DFT results

Formula, System, Theory, Remark, Result
rhombohedral LAO, "N atom occupying an O lattice site next to a N atom occupying an O lattice site, charge 0, atom: N with 1 N at 1.67 Å, 2 Al at 1.89 to 2.10 Å and 4 La at 2.50 to 2.99 Å, part of the defect", r2SCAN, -, QTAIM atomic charge of N in the ground state -1.43 e
clean GaN(101̄0) surface, "surface N atom (bonded to 3 Ga, and to O of the adsorbate; 0.2 Å below the adsorbate-free surface's top heavy atom) beside adsorbed atomic O, coverage 1.01 per nm²", r2SCAN on r2SCAN+rVV10 geometries, -, "Q_Bader of N (ground state) -1.01 e; QTAIM charge of N in the presence of the core hole, including the hole's charge -0.88 e"
clean TiN(100) surface, "surface N atom (bonded to 5 Ti, and to Si of the adsorbate; 0.2 Å above the adsorbate-free surface's top heavy atom) beside the adsorbed product of the step SiH2(NHtBu)2 → SiH2(NHtBu)* + NHtBu*, coverage 0.86 per nm²", r2SCAN on r2SCAN+rVV10 geometries, the program warned about the relaxation's electronic state; the product may have lower forms, "Q_Bader of N (ground state) -2.11 e; QTAIM charge of N in the presence of the core hole, including the hole's charge -1.68 e"
clean AlN(101̄0) surface, "surface N atom (bonded to 3 Al, and to Ta of the adsorbate; 0.2 Å above the adsorbate-free surface's top heavy atom) beside reacted Ta(NMe2)5 (split into C8H24N4Ta (on Al and N) and C2H6N (on Al)), coverage 0.59 per nm²", r2SCAN on r2SCAN+rVV10 geometries, other products may be lower, "Q_Bader of N (ground state) -2.06 e; QTAIM charge of N in the presence of the core hole, including the hole's charge -1.61 e"
bare monoclinic ZrO2(-111), "N atom (bonded to N and C, and to Zr of the surface) of intact adsorbed benzotriazole, coverage 0.75 per nm²", r2SCAN on r2SCAN+rVV10 geometries, "less sure, as electrons probably drifted into a level that the hole pulls down", "QTAIM charge of N in the presence of the core hole, including the hole's charge -0.80 e; ΔN_Bader of the adsorbate (core-hole state minus ground state, overestimates charge transfer) 0.23"
bare β-Si3N4(0001), "surface N atom (bonded to H and 2 Si; 0.3 Å below the adsorbate-free surface's top heavy atom) beside reacted HfCp(NMe2)3 (split into C11H22HfN3 (on N and Si) and H (on N)), coverage 0.67 per nm²", r2SCAN on r2SCAN+rVV10 geometries, "the surface is metastable, as it has a lower form; other products may be lower", "Q_Bader of N (ground state) -1.96 e; QTAIM charge of N in the presence of the core hole, including the hole's charge -1.57 e"
bare (1̄11) surface of monoclinic HfO₂, "N atom (bonded to 2 C and Si) of intact adsorbed SiH(NMe2)3, coverage 0.76 per nm²", r2SCAN on r2SCAN+rVV10 geometries, -, "Q_Bader of N (ground state) -1.51 e; QTAIM charge of N in the presence of the core hole, including the hole's charge -1.31 e; ΔN_Bader of the adsorbate (core-hole state minus ground state, overestimates charge transfer) 0.17"